Computed values

- alpha-quartz SiO2 (P3221), F on O's site next to Hf on Si's site, net spin 1 μB at charge 0 and 0 μB at charge -1, in a metastable form at charge 0: HSE06 + one-dimensional multiphonon theory (remark: one charge is never the lowest (negative U); it has rearranged away from the named sites; one vibration describes it poorly; depends on where the coupling is taken; such values missed their lab check badly, and real capture can be far faster) direct multiphonon electron capture cross-section at room temperature, charge state 0 1.5e-14 cm², direct multiphonon electron capture cross-section at 150 K, charge state 0 2.1e-14 cm², direct multiphonon electron capture cross-section at 450 K, charge state 0 1.2e-14 cm², C_n (300 K, direct multiphonon capture, defect charge q = 0 before capture) 2.5e-07 cm³/s, activation energy of the electron capture cross-section near 300 K, charge state 0 -0.01 eV
- a-InGaO (In:Ga = 1:5), O atom (neighbours Ga at 1.82 Å (which has 3 O), Ga at 1.87 Å (4 O), Ga at 1.91 Å (5 O); 3.06 Å from the defect) at an O vacancy holding one H (charge 0; as H on metal; the missing O was bonded to 1 In and 2 Ga; nearest metals Ga at 1.8 Å, Ga at 2.2 Å, In at 2.2 Å, Ga at 2.9 Å and Ga at 3.3 Å): HSE06 on r2SCAN geometries (remark: a learned potential made the glass; it may ionize in a larger cell; this form is never the stable one in HSE06) s-like net spin within the atom's PAW radius 0.007 electrons, on-site p spin magnetisation within the PAW radius 0.036 electrons
- Fe-substituted wurtzite AlN (4.17% cation-site substitution), stress-free, single Al46Fe2N48 special quasirandom structure, collective polarization reversal through the hexagonal-BN-like intermediate: HSE06 on r2SCAN+rVV10 geometries (remark: not checked against measurements) switching barrier E_b 219.3 meV per formula unit
- zinc-blende GaAs (F-43m), S on As's site next to Sn on Ga's site, charge 0, C3v symmetry, local vibrational mode: the only one, 2-fold degenerate: r2SCAN (remark: the structure may be metastable in r2SCAN) fraction of the mode's kinetic energy localized on the defect's S atom 0.71, squared amplitude of the normalized mass-weighted eigenvector on a Ga atom 2.36 Å from the defect S, largest of 3 such values 0.07, fraction of the mode's kinetic energy on a Ga atom 2.36 Å from the defect's S atom (2nd largest fraction among 3 such atoms) 0.07, squared amplitude of the normalised mass-weighted eigenvector on a Ga atom 2.36 Å from the defect S, 3rd largest of 3 such values 0.07